Simulation summary

Ca<sub>7</sub>Pd<sub>8</sub>InTe<sub>8</sub>O<sub>48</sub> [P1, #1] | r2SCANh (remark: the magnetic order is undecided) | net magnetization: 0.01 μ_B/atom
ordered MgTe<sub>0.5</sub>Se<sub>0.5</sub> [I-42d, #122] | evGW0 from r2SCAN | minimum direct band gap (evGW0): 4.27 eV
BaTeO<sub>3</sub> [P2<sub>1</sub>/m, #11] | r2SCAN | elongation of the equilibrium crystal shape: 1.08 | Wulff shape flatness: 1.596 | area fraction of the dominant facet family in the Wulff shape: 45 % | Wulff-shape surface energy Σγ_hkl A<sub>hkl</sub>/ΣA_hkl: 0.28 J m⁻² | nanoparticle formation energy (size 5 nm): -2.049 eV atom⁻¹ | particle sphericity from the Wulff construction: 0.81
CdIn4P4Se [R3m], (11-20) surface | r2SCAN+rVV10 | valence band maximum below the vacuum level: 5.47 eV
Cu<sub>2</sub>Al<sub>2</sub>SeS<sub>3</sub> [C2, #5] | r2SCAN | calculated energy band gap: 2.03 eV
YTiNi [P4/nmm, #129], P<sub>i</sub> defect | r2SCAN | binding energy of a single interstitial P atom: 1.76 eV | volume change on inserting one P atom: 16.9 Å^3 | change in total magnetic moment of the cell on adding one P atom: 0.00 μ_B
Mg<sub>3</sub>Pd<sub>2</sub>Ga<sub>9</sub> [Immm, #71] | r2SCAN+rVV10 | cell volume per atom: 16.8 Å^3/atom
KBiO<sub>2</sub> [C2/c, #15] | r2SCAN | stabilisation energy of the self-trapped hole relative to the delocalised hole: 0.167 eV | position of the hole polaron level relative to the valence band edge: 0.69 eV